Task: estimate the r2SCAN shifted to the HSE06 gap result for Ba₂AgUO₆ (C2/m, No. 12).
Answer: 589 nm refractive index 1.44

Q: What does r²SCAN give for FeNbMo₂Se₈ (Pmm2, No. 25)?
A: The mean atomic spin moment of iron including its induced spin density is 1.01 Bohr magnetons.